- ZrPd6Bi in P4/mmm, neutral Zr-on-Pd antisite (next to 8 Pd and 4 Zr), 32-atom cell, from the pure elements: hybrid DFT (HSE06) (remark: doubtful: it includes the strain energy of another functional's geometry) formation enthalpy 1.3 eV
- Cs2SeS2 in Cmc21, neutral Cs vacancy (site 1 of 2), 40-atom cell, from the pure elements: DFT (LDA) (remark: doubtful: it includes the strain energy of another functional's geometry) formation enthalpy 3.3 eV
- Hf2PdNi3Al2 in P-4m2, neutral Pd-on-Ni antisite (site 1 of 3), 32-atom cell, from the pure elements: DFT (PBEsol) formation enthalpy -0.2 eV
- Ga4Al3P7 in Imm2, neutral antisite P on the Al sublattice (P_Al) (site 1 of 2), 28-site supercell, all Δμ = 0 relative to the elemental phases: r²SCAN+D3(BJ)-ATM formation enthalpy 3.6 eV
- In8P5Sb3 in Pm, neutral O in an interstitial position (O_i), 32-site supercell, all Δμ = 0 relative to the elemental phases: SCAN+rVV10 (remark: doubtful: it includes the strain energy of another functional's geometry) formation enthalpy -2.1 eV
- Ca2Zn7Al in P-4m2, neutral Zn vacancy (site 3 of 5), 30-atom cell, from the pure elements: SevenNet-0 (machine-learned potential) formation enthalpy 0.8 eV
- SrPt2Zn3 in P6/mmm, neutral native Sr interstitial (Sr_i), 36-site supercell, all Δμ = 0 relative to the elemental phases: DFT (r2SCAN) (remark: doubtful) formation enthalpy 3.0 eV
- ZrNi4Ag in F-43m, neutral missing Zr atom (V_Zr), 24-site supercell, all Δμ = 0 relative to the elemental phases: PET-OMat-S (machine-learned potential) formation enthalpy 4.7 eV
- NaGeBiTe3 in P3m1, neutral Bi interstitial, 24-atom cell, from the pure elements: BLYP (remark: doubtful: it includes the strain energy of another functional's geometry) formation enthalpy 3.7 eV
- Zr2Br5Cl in Amm2, neutral native Zr interstitial (Zr_i), 32-site supercell, all Δμ = 0 relative to the elemental phases: rVV10 formation enthalpy 1.6 eV
- Ca3Pd2In3Ge in P31m, neutral antisite In on the Ca sublattice (In_Ca), 27-site supercell, all Δμ = 0 relative to the elemental phases: DFT (r2SCAN) formation enthalpy 1.2 eV
- ZrNb3CN3 in P3m1, neutral missing C atom (V_C), 32-site supercell, all Δμ = 0 relative to the elemental phases: DFT (r2SCAN) formation enthalpy 1.6 eV
- Pt6Cu5As in Immm, neutral missing Pt atom (V_Pt) (next to 1 As, 7 Cu and 4 Pt), 36-site supercell, all Δμ = 0 relative to the elemental phases: DFT (PBEsol) formation enthalpy 1.5 eV
- Ga3Al3N5P in Cm, neutral missing Al atom (V_Al) (next to 4 N), 36-site supercell, all Δμ = 0 relative to the elemental phases: hybrid DFT (HSE06) (remark: doubtful: it includes the strain energy of another functional's geometry) formation enthalpy 8.3 eV
- Al3NP2 in P3m1, neutral P vacancy (site 1 of 4), 48-atom cell, from the pure elements: TM (remark: doubtful: it includes the strain energy of another functional's geometry) formation enthalpy 2.8 eV
- Hf4SSe7 in Pm, neutral Hf interstitial, 24-atom cell, from the pure elements: DFT (LDA) (remark: doubtful: it includes the strain energy of another functional's geometry) formation enthalpy -1.7 eV
- Mg2Cd3Zn3S8 in Pm, neutral Cd vacancy (site 2 of 3), 32-atom cell, from the pure elements: PET-MAD-S 1.6 (machine-learned potential) formation enthalpy 4.4 eV
- ScSnO2 in R-3m, neutral Sn interstitial, 28-atom cell, from the pure elements: PET-OMAD-S (machine-learned potential) formation enthalpy 3.5 eV
- SrIr2Zn in R-3m, neutral Sr interstitial, 32-atom cell, from the pure elements: optPBE-vdW (remark: doubtful: it includes the strain energy of another functional's geometry) formation enthalpy 0.7 eV
- half-Heusler TiPdGe, neutral antisite Ti on the Ge sublattice (Ti_Ge), 24-site supercell, all Δμ = 0 relative to the elemental phases: hybrid DFT (HSE06) (remark: doubtful: it includes the strain energy of another functional's geometry) formation enthalpy 3.0 eV
- Ti5Ru6Al in Immm, neutral antisite Ti on the Ru sublattice (Ti_Ru) (next to 2 Al and 6 Ti), 24-site supercell, all Δμ = 0 relative to the elemental phases: optB88-vdW (remark: doubtful: it includes the strain energy of another functional's geometry) formation enthalpy 2.0 eV
- CdSnS2 in P4/mmm, neutral native Cd interstitial (Cd_i), 32-site supercell, all Δμ = 0 relative to the elemental phases: DFT (r2SCAN) (remark: doubtful: it includes the strain energy of another functional's geometry) formation enthalpy 2.3 eV
- In7P2As4Sb in R3m, neutral P vacancy (site 1 of 2), 42-atom cell, from the pure elements: SevenNet-l3i5 (machine-learned potential) formation enthalpy 1.8 eV
- Ti2N in P-3m1, neutral missing N atom (V_N), 27-atom host supercell, N-rich regime: r²SCAN+rVV10 formation enthalpy 4.6 eV
- Y5Pd4Ga in P4/mmm, neutral B in an interstitial position (B_i), 40-site supercell, all Δμ = 0 relative to the elemental phases: SG4 (remark: doubtful: it includes the strain energy of another functional's geometry) formation enthalpy 0.8 eV
- CaNiCuSi2 in I-4m2, neutral missing Ca atom (V_Ca), 25-site supercell, all Δμ = 0 relative to the elemental phases: hybrid DFT (HSE06) (remark: doubtful: it includes the strain energy of another functional's geometry) formation enthalpy 3.8 eV
- Ga6SbAs5 in P31m, neutral Cu in an interstitial position (Cu_i), 36-site supercell, all Δμ = 0 relative to the elemental phases: DFT (LDA) (remark: doubtful: it includes the strain energy of another functional's geometry) formation enthalpy 1.5 eV
- La6Rh2CoPt in R3, neutral missing Rh atom (V_Rh) (next to 1 Co and 6 La), 30-site supercell, all Δμ = 0 relative to the elemental phases: PET-OMat-S (machine-learned potential) formation enthalpy 1.6 eV
- PtPd3Ni4Si8 in Pm, neutral Si vacancy (site 5 of 6), 32-atom cell, from the pure elements: hybrid DFT (HSE06) (remark: doubtful: it includes the strain energy of another functional's geometry) formation enthalpy 1.3 eV
- Mg4CuGa in C2/c, neutral native Mg interstitial (Mg_i), 24-site supercell, all Δμ = 0 relative to the elemental phases: DFT (LDA) (remark: doubtful: it includes the strain energy of another functional's geometry) formation enthalpy 0.9 eV
- Mg4RhGa in I4/mcm, neutral Rh vacancy, 24-atom cell, from the pure elements: DFT (r2SCAN) (remark: doubtful) formation enthalpy 2.2 eV
- AuCu7 in Fm-3m, neutral antisite Au on the Cu sublattice (Au_Cu) (next to 12 Cu), 32-atom host supercell, Cu-rich regime: hybrid DFT (HSE06) (remark: doubtful: it includes the strain energy of another functional's geometry) formation enthalpy -0.1 eV